1. heavily Cl-doped γ-InSe (R3m), [Cl] = 3.4×10²⁰ cm⁻³ (2% of Se sites), bulk layered crystal, periodic array of neutral dopants, site beside 3 In (in its layer's upper half, along z), at the undoped r2SCAN+rVV10 lattice, no spin-orbit coupling: TASK on r2SCAN+rVV10 geometries (remark: the same calculation in HSE06 missed its lab check) BM shift (undoped host, RBA, same electron density n) 0.752 eV, rigid-band electron optical effective mass of the undoped host at equal carrier density 0.362 m₀, unscreened plasma energy of the undoped host in the rigid-band approximation at the same electron concentration 1.14 eV
2. CdTe (F-43m) with As on 1.56% of the Te sites (2.3×10²⁰ cm⁻³), periodic array of neutral dopants, at the undoped r2SCAN+rVV10 lattice, no spin-orbit coupling: LAK on r2SCAN geometries (remark: the same calculation in HSE06 missed its lab check) absorption-edge blueshift of the pristine host in the rigid-band approximation (RBA) at equivalent hole doping 0.164 eV, plasma effective mass of holes (undoped host, rigid bands, same carrier density) 0.604 m₀, unscreened plasma energy of the undoped host in the rigid-band approximation at the same hole concentration 0.718 eV
3. bromine-doped P6₃mc ZnO with 1.39% substitution on the oxygen sublattice (5.9×10²⁰ dopant atoms/cm³), periodic array of neutral dopants, at the undoped r2SCAN lattice, no spin-orbit coupling: LAK on r2SCAN geometries (remark: the same calculation in HSE06 missed its lab check) BM shift (undoped host, RBA, same electron density n) 0.923 eV, rigid-band electron optical effective mass of the undoped host at equal carrier density 0.398 m₀, unscreened plasma energy of the undoped host in the rigid-band approximation at the same electron concentration 1.43 eV
4. C-substituted InSb (F-43m, 3.12% C occupancy on the Sb site, 4.5×10²⁰ cm⁻³), periodic array of neutral dopants, at the undoped r2SCAN+rVV10 lattice, no spin-orbit coupling: DFT-r2SCAN (remark: the same calculation in HSE06 missed its lab check; the doped cell's gap is inverted) optical band gap widening 0.156 eV
5. MgZnO2:Zr (Pmc2₁, No. 26) with Zr substituting for 3.12% of the Mg (6.6×10²⁰ cm⁻³), ordered alloy, periodic array of neutral dopants, at the undoped r2SCAN lattice, no spin-orbit coupling: DFT-r2SCAN (remark: the same calculation in HSE06 missed its lab check) BM shift (undoped host, RBA, same electron density n) 1.109 eV, rigid-band electron optical effective mass of the undoped host at equal carrier density 0.506 m₀, unscreened plasma energy of the undoped host in the rigid-band approximation at the same electron concentration 1.90 eV
6. hexagonal 2H-MoTe2 (P63/mmc) with Mo sites 2% occupied by Ta (2.6×10²⁰ dopants/cm³), bulk layered crystal, periodic array of neutral dopants, at the undoped r2SCAN+rVV10 lattice, no spin-orbit coupling: TASK on r2SCAN+rVV10 geometries (remark: the same calculation in HSE06 missed its lab check) absorption-edge blueshift of the pristine host in the rigid-band approximation (RBA) at equivalent hole doping 0.056 eV, plasma effective mass of holes (undoped host, rigid bands, same carrier density) 1.09 m₀, unscreened plasma energy of the undoped host in the rigid-band approximation at the same hole concentration 0.572 eV